DFT results

Compound & Symmetry & Case & Functional & Tensile surface stress averaged over directions [N/m] \\
\hline
BaSrAuO$_{3}$ (0 0 1) & C2/m & Ba-terminated, with O beneath & r²SCAN & 0.6 \\
Ba3AlO5 & I4/mcm & (001) surface, ending in half a plane of Ba2O over 2 O & r²SCAN & 0.6 \\
CoF2 & P42/mnm & (101) surface, ending in F over Co & r²SCAN+U & 1.1 \\
Ti2Ni2Ir2ZnAl & P-4m2 & (001) surface, ending in half a plane of TiZn over NiIr & r²SCAN & 0.6 \\
TaW (1 1 1) & Pm$\bar{3}$m & terminated by a half-occupied layer of W, with Ta beneath & r²SCAN & 2.5 \\
ordered ZnTe$_{0.5}$S$_{0.5}$ (0 1 0) & Cm & Zn$_{2}$TeS-terminated, with Zn$_{2}$TeS beneath & r²SCAN & 0.2 \\
Hf$_{2}$Zn (1 0 3) & I4/mmm & Hf$_{2}$Zn-terminated, with Hf$_{2}$Zn beneath & r²SCAN & 2.0 \\
Zn$_{2}$Ti$_{3}$O$_{8}$ (3 1 $\bar{1}$) & C2/m & O-terminated, with O and Ti beneath & r²SCAN & 0.0 \\
PbS$_{3}$ (1 0 2) & P2$_{1}$/m & terminated by Pb (out of PbS), with S (out of PbS) and S beneath & r²SCAN+rVV10 & 0.5 \\
SrAu2Si2 & I4/mmm & (001) surface, ending in half a plane of Au over Si & r²SCAN & -1.2 \\
rock-salt lead(II) selenide (1 0 0) & - & PbSe-terminated, with PbSe beneath & r²SCAN+rVV10 & 0.1 \\
Sc$_{2}$RuAl$_{3}$ (10$\bar{1}$1) & P6$_{3}$/mmc & terminated by a half-occupied layer of Ru, with 2 Al beneath & r²SCAN & 1.8 \\
Mg & I4/mmm & (100) surface, ending in half a plane of Mg over Mg & r²SCAN & 0.9 \\
Sc5SbTe5 & C2/m & (001) surface, ending in half a plane of Te over ScTe & r²SCAN+rVV10 & 0.5 \\
Ti$_{3}$ZnO (0 1 0) & Cmcm & terminated by a half-occupied layer of O, with Ti beneath & r²SCAN & 1.1 \\
NbNiB & Cmcm & (110) surface, ending in Nb over Ni & r²SCAN & 1.5 \\
Er2Rh3Si & R-3m & (0001) surface, ending in half a plane of Si over Er & r²SCAN & 3.2 \\
LaPt (0 0 1) & Cmcm & terminated by a half-occupied layer of LaPt, with LaPt beneath & r²SCAN & 0.9 \\
BaIr$_{2}$Si$_{2}$ (1 1 0) & P2$_{1}$/c & Ba-terminated, with BaSi beneath & r²SCAN & 0.2 \\
MgB$_{2}$C$_{2}$ (0 0 1) & Cmce & terminated by a half-occupied layer of Mg, with BC$_{3}$, B$_{6}$C$_{2}$ and BC$_{3}$ beneath & r²SCAN & 0.9 \\
TiFeRhGa (1 1 0) & F$\bar{4}$3m & TiFeRhGa-terminated, with TiFeRhGa beneath & r²SCAN & 0.9 \\
SrS & Pm-3m & (211) surface, ending in SrS over SrS & r²SCAN & 0.6 \\
LaPd$_{2}$Ge (0 1 0) & Pnma & Pd-terminated, with LaGe beneath & r²SCAN & 0.5 \\
Bi$_{3}$AsS$_{6}$ (1 0 $\bar{1}$) & P2$_{1}$/m & S-terminated, with Bi beneath & r²SCAN+rVV10 & 0.0 \\
Sc$_{2}$ZrO (1 1 0) & Cmmm & terminated by a half-occupied layer of Zr, with Sc beneath & r²SCAN & 1.0 \\
Bi$_{3}$AsTe$_{3}$ (0 0 1) & P2$_{1}$/m & BiAsTe-terminated, with Bi beneath & r²SCAN+rVV10 & 0.5 \\
La$_{3}$Pt$_{4}$ (14$\bar{5}$0) & R$\bar{3}$ & Pt-terminated, with La beneath & r²SCAN & 1.2 \\
Y$_{2}$Co(SO$_{4}$)$_{2}$(TeO$_{3}$)$_{2}$ (0 1 0) & P$\bar{1}$ & O-terminated, with O and OTe beneath & r²SCAN+U & 0.3 \\
ScPdSi & Pnma & (001) surface, ending in Sc over Si & r²SCAN & 1.4 \\
MgIrPdSn (1 1 0) & F$\bar{4}$3m & MgIrPdSn-terminated, with MgIrPdSn beneath & r²SCAN & 2.7 \\
Cu2HgSnSe4 & Pmn21 & (100) surface, ending in half a plane of Cu2Se2 over HgSnSe2, Cu2Se2 and HgSnSe2 & r²SCAN+rVV10 & 0.4 \\
Sr$_{2}$Rh$_{4}$PtB$_{4}$ (1 1 1) & Fmmm & terminated by a half-occupied layer of Rh, with Sr beneath & r²SCAN & 1.6 \\